Simulation summary

When Ge1 Ni3 Si2 (space group Pmm2, #25) is calculated with DFT (PBEsol), the average DOS within approximately ±0.4 eV of the Fermi level is 0.299 states/eV per atom.